Simulation summary

Au adatom on a free-standing 1H-TaS2 monolayer with a V_S2 column vacancy (top and bottom S of the same column missing), at the energy maximum along the penetration reaction coordinate | rev-vdW-DF2 | atom-to-midplane distance of the sheet: 0.04 Å | Bader effective charge of Au, positive for electron loss: -0.74 e | m_Hirshfeld(Au): 0.00 μ_B | total spin magnetic moment: 0 μ_B | shortest gold–tantalum distance: 2.52 Å | energy required to deform the sheet: 1.34 eV
O_i in a-In-Ga-Zn-O (In:Ga:Zn = 1:2:1), site where the defect of charge 0 relaxes into a peroxide species, one O with Ga and Zn neighbors at 1.97 and 2.06 Å, its partner with In neighbors at 2.15 and 2.16 Å | DD-PBE0 (remark: a learned potential made the glass; not checked against measurements, and a related check on crystals missed; a single hole may be bound too weakly; one site in one model) | (0/1-) defect level below the bottom of the conduction band: 0.54 eV | (1-/2-) defect level below the bottom of the conduction band: 1.99 eV | (0/1-) defect level above the top of the valence band: 3.28 eV | (1-/2-) defect level above the top of the valence band: 1.82 eV
bare (100) face of TiN, reaction RuO4 → RuO3* + O* at a full inhibitor layer of butanethiol (bound by BuSH → C4H9S* + ½ H2; 5.6 per nm²), at a gas pressure of 10 Pa, in a 1.78 nm² simulation cell | transition-state theory on r2SCAN+rVV10 (remark: not checked against measurements; a surface atom is drawn up, over an unknown barrier; from a constrained structure, not a true saddle; other bonds change too; the inhibitors move aside, over an unknown barrier; the reference layer relaxed to a lower form; the top may be a constrained point on the way into the layer; with estimated vibrations) | log10 of the net turnover frequency in s⁻¹ at 150 °C, neglecting competing reactions: -9.5 | log10 of the net turnover frequency in s⁻¹ at 250 °C, neglecting competing reactions: -7.5 | log10 of the net turnover frequency in s⁻¹ at 350 °C, neglecting competing reactions: -6.2
cubic cobalt disilicide (CoSi2) in Fm-3m, free-standing 3.07 nm thick (111) film, 30 atomic layers thick, terminated on each side by Si 0.77 Å above the next Co plane before relaxation, ordered top-side O adsorption at 8.2×10¹⁴ atoms/cm², [1-21] transport at 300 K | r2SCAN (remark: not checked against measurements) | ballistic Landauer conductance per unit width at μ − EF = -0.2 eV: 30.7 G₀/nm | ballistic Landauer conductance per unit width at μ − EF = -0.1 eV: 29.2 G₀/nm | ballistic Landauer conductance per unit width at μ − EF = +0.1 eV: 26.5 G₀/nm | ballistic Landauer conductance per unit width at μ − EF = +0.2 eV: 24.8 G₀/nm
wurtzite ZnO with Be on 50% of the cation sites, stress-free, one quasi-random Zn24Be24O48 cell, single domain | LDA (remark: not checked against measurements) | second-order elastic constant C11: 289 GPa | second-order elastic constant C12: 140 GPa | second-order elastic constant C13: 123 GPa | second-order elastic constant C33: 304 GPa | second-order elastic constant C44: 69 GPa
anatase TiO2 co-doped with 2 Al and 2 Sb on Ti sites per 8 formula units, lowest-energy arrangement identified, zero stress, space group C2/m, ideal anatase cell setting with a ≤ b | PBEsol (remark: the same calculation in r2SCAN+rVV10 missed its lab check) | soft-mode frequency ωs in the a direction: 169 cm-1 | polar soft-mode frequency ωSM along b: 73 cm-1 | wavenumber of the soft transverse optical phonon polarised along c: 375 cm-1 | fraction of the a-axis ionic permittivity due to the soft mode: 0.21 | Δε_soft/ε_ion along b: 0.14 | soft-mode share of the c-axis lattice permittivity: 0.15
gas-phase dissociative electron attachment e⁻ + Hf(OtBu)3 → Hf(OtBu)2⁻ + OtBu | PBE0-D3(BJ)//ωB97X-D3(BJ) (remark: not checked against measurements) | 0 K thermochemical limit for the reaction: 4.71 eV
InP(110) slab, initially bare, with F surface coverage of 8.2 atoms per square nanometre, reaction HF(g) → F(surface) + 1/2 H2(g), simulation cell with a 1.47 nm² cross-section parallel to the surface | HSE06//r2SCAN+rVV10 (remark: r2SCAN+rVV10 missed its lab check on metals; a rebuilt layer, which a real surface needn't reach) | mean energy of reaction for building up this coverage from zero: -0.43 eV
H adatom on Ir(111), 1.7 H atoms per nm², energetically preferred site | BEEF-vdW on rescaled rev-vdW-DF2 geometries (remark: the same calculation in rev-vdW-DF2 missed its lab check on pure metals) | adsorption energy per H atom with respect to H2 gas (negative when exothermic): -0.31 eV
AlMe3 adsorbed on amorphous SiO2 with 4.1 F per nm², coverage 0.69 per nm², reacted: split into AlC2H6 (on F and O) and CH3 (on Si), 1 Al-C bond opened | rev-vdW-DF2//r2SCAN+rVV10 (remark: not checked against measurements; one small patch, and a learned potential made the glass; counts from the monomer, though the vapour can be largely dimers; the surface is metastable, as it has a lower form; other products may be lower) | adsorption energy of the reacted state relative to the gas-phase molecule (negative if exothermic): -2.14 eV
Si substitutional at the W site of freestanding single-layer 2H-WS2 | HSE06 (remark: not checked against measurements) | formation energy when neutral (from diamond-structure Si and bcc W): 4.43 eV
pseudomorphic Pd overlayer on clean cubic TaN(100) | RPBE (remark: the same calculation in r2SCAN+rVV10 missed its lab check on wetting; this method wrongly makes the bulk metal magnetic; depends on the slab's thickness, as the crystal is unstable; includes a change of the substrate itself; a form with a torn or sheared substrate is lower; a soft, vacancy-free slab, unlike the real crystal; the slab's layers can slide, which moves energies by 0.2 eV) | energy change per atom on transferring metal from its unstrained bulk to monolayer 2: -0.08 eV
atomic F adsorbed on Si-terminated MnP-type RhSi(011) (axes b < a < c) | detailed balance with unit sticking on RPBE//rev-vdW-DF2 (remark: the same calculation in rev-vdW-DF2 missed its lab check on binding energies) | log10(k_des/s⁻¹) at 200 °C: -39.0 | log10(k_des/s⁻¹) at 300 °C: -29.7 | log10(k_des/s⁻¹) at 400 °C: -23.1
gas-phase reaction Hf(NMe2)3(OEt) → HfH(NMe2)3 + MeCHO | PBE0-D3(BJ) | magnitude of the imaginary frequency at the transition state: 177 cm-1 | C-H distance of the breaking bond at the TS: 2.495 Å | Hf-O distance of the breaking bond at the TS: 2.491 Å | internuclear distance of the partially formed Hf-H bond in the activated complex: 1.908 Å
clean (110) face of AlAs, reaction AsH2C(CH3)3(g) → AsHC(CH3)3* + H* (dissociative adsorption; AsHC(CH3)3 goes to the Al atom and H to the As atom) at two bonded surface atoms (bare Al and bare As), cell cross-section 1.36 nm² parallel to the surface | RPBE//r2SCAN+rVV10 (remark: not checked against measurements) | adsorption energy of the reactant before it reacts (negative values mean binding): -0.29 eV | energy change on going from the separated reactants to the product: 0.04 eV
native copper oxide modeled as Cu2O(100) with 5.6 bridging OH nm⁻², reaction O-H* + Ru(EtCp)2 → O-Ru(EtCp)* + EtCpH (Ru(EtCp)2 = bis(ethylcyclopentadienyl)ruthenium), at a gas pressure of 10 Pa, in a 1.43 nm² simulation cell | transition-state theory on optB88-vdW//r2SCAN+rVV10 (remark: r2SCAN+rVV10 missed its lab check on sticking probabilities; with estimated vibrations) | log10 k_fwd (k_fwd in s⁻¹, adsorbed reactant) at 250 °C: -6.4
aqueous [TaF(OH)4(H2O)], octahedral, singlet | ωB97M-V/SMD//B3LYP-D4 with no outer waters | q_IAO(Ta): 2.03 e | Knizia IAO charge on the ligated F atom: -0.58 e | mean IAO charge of the hydroxo ligands: -0.41 e | aqua ligand charge (IAO): 0.19 e | IAO charge on the most positive H: 0.442 e
wurtzite Al0.75Sc0.25N with Y on 8.33% of the cation sites, (0001) film at -1% biaxial strain, one quasi-random Al32Sc12Y4N48 cell, single domain | PBEsol (remark: not checked against measurements) | e33: 2.24 C/m2 | e31: -0.77 C/m2 | e15: -0.38 C/m2 | thin-film piezoelectric stress constant e31,f (clamped): -2.08 C/m2
amorphous In-Ga-Zn oxide (In:Ga:Zn = 10:1:1), O atom (bonded to 4 In; 3.99 Å from the defect) at interstitial H (charge -1; as H on metal; nearest metals In at 1.9 Å, In at 2.3 Å, In at 2.9 Å, Ga at 3.1 Å and Ga at 3.4 Å) | r2SCAN (remark: such values missed their lab check; a learned potential made the glass; usually not the lowest form at this charge) | ¹⁷O C_Q: 1.24 MHz | quadrupolar asymmetry parameter ηQ: 0.76
diamond cubic Si in Fd-3m, Pd on Si's site | r2SCAN (remark: the spin is unsure) | unpaired-electron count n_unp at a net charge of 0: 0.0 | unpaired-electron count n_unp at a net charge of -1: 1 | on-site magnetic moment of Pd in the -1 charge state, integrated over the PAW sphere: 0.19 μ_B
beta-silicon nitride in P63/m, pair made of a hydrogen interstitial defect and a hydrogen interstitial defect, charge 0, C3h symmetry, local vibrational mode: the only one, mainly a stretch of H-H | r2SCAN | single-mode anharmonic fundamental ν01: 4243 cm-1 | first-overtone band position including anharmonicity: 8261 cm-1 | anharmonic fundamental frequency with both H atoms replaced by D: 3048 cm-1 | frequency ratio r = ω_H/ωD including anharmonicity: 1.392 | relative anharmonic correction to the harmonic frequency: -5.0 %
amorphous InGaZnO4 generated with a cooling rate of 3 K/ps, In atom (bonded to 6 O; 3.94 Å from the defect) at interstitial H (charge -1; as H on metal; nearest metals Ga at 1.6 Å, Zn at 1.8 Å, Zn at 2.5 Å, Ga at 2.6 Å and Zn at 2.7 Å) | LAK on r2SCAN geometries (remark: such values missed their lab check, which had only other elements; a learned potential made the glass; usually not the lowest form at this charge) | indium-115 quadrupolar coupling C_Q: -260 MHz
gas-phase ion-pair formation e⁻ + Fe(CO)4(NCMe) → Fe(CO)4⁻ + MeCN⁺ + e⁻, NCMe: acetonitrile | PBE0-D3(BJ)//ωB97X-D3(BJ) (remark: not checked against measurements; the double hybrid and the other functionals disagree) | 0 K thermochemical limit for the reaction: 10.53 eV
wurtzite zinc oxide in P63mc, pair made of an oxygen vacancy defect and a fluorine atom occupying an oxygen lattice site, charge +1, Cs symmetry, atom: the defect's F, with 4 Zn as neighbours | HSE06 at r2SCAN's lattice | highest single-atom vibrational wavenumber with all other atoms frozen: 265 cm-1
the reaction chain-C6* → CCCCC* + C* on Al-terminated RuAl(100), chain-C6: a chain of bare carbon atoms | harmonic transition-state theory on optB88-vdW//rev-vdW-DF2 (remark: the same calculation in rev-vdW-DF2 missed its lab check on barriers) | base-10 logarithm of the forward reaction rate constant in s⁻¹ at 200 °C: -5.5 | base-10 logarithm of the forward reaction rate constant in s⁻¹ at 300 °C: -2.5 | base-10 logarithm of the forward reaction rate constant in s⁻¹ at 400 °C: -0.3 | log10 of the reverse rate constant in s⁻¹ at 300 °C, per site at unit coverages: 1.6
gas-phase dissociative ionization e⁻ + PhSH → Ph + SH⁺ + 2 e⁻, parent molecule: benzenethiol | CCSD(T)//ωB97X-D3(BJ) (remark: not checked against measurements) | 0 K thermochemical limit for the reaction: 14.05 eV
initially bare amorphous HfO2, after adsorbing 10.0 HCl per nm², 1.20 nm² cell | r2SCAN+rVV10 (remark: a rebuilt layer, which a real surface needn't reach; one patch of a glass that a learned potential made) | Q_Bader (mean) of added H bound to 1 O: 0.62 e | mean H-O bond length for added H bonded to 1 O: 0.975 Å
the gas-phase dissociative electron attachment e⁻ + MoFCl4 → MoCl4 + F⁻ | B2GP-PLYP-D3(BJ)//ωB97X-D3(BJ) (remark: not checked against measurements) | 0 K thermochemical limit for the reaction: 0.02 eV
bare Ta(110), 1.23 nm² cell | r2SCAN+rVV10 | work function Φ: 4.98 eV
gas-phase electron-impact dissociative ionization e + IrBr3 → IrBr2⁺ + Br + 2e | ωB97M-V//ωB97X-D3(BJ) (remark: not checked against measurements; a ground state's spin is unsure) | 0 K thermochemical limit for the reaction: 11.58 eV
the reaction N(CH3)3* → CH3N(CH2)CH3* + H* on Al-terminated Al3Ta(110) | harmonic transition-state theory on optB88-vdW//rev-vdW-DF2 (remark: the same calculation in rev-vdW-DF2 missed its lab check on barriers) | base-10 logarithm of the forward reaction rate constant in s⁻¹ at 200 °C: -2.4 | base-10 logarithm of the forward reaction rate constant in s⁻¹ at 300 °C: 0.2 | base-10 logarithm of the forward reaction rate constant in s⁻¹ at 400 °C: 2.1 | reactive sticking coefficient at 300 °C (log10): -7.2
orthorhombic nickel monosilicide (NiSi) in Pnma, cobalt atom occupying a silicon lattice site, Δμi ≤ 0 and vacancy E_f ≥ 0 as the only bounds on the rich limits, no limits from other compounds | PBEsol on r2SCAN geometries (remark: not checked against measurements) | heat of solution of bulk cobalt at the Ni-rich limit: 0.92 eV | heat of solution of bulk cobalt at the Si-rich limit: 2.10 eV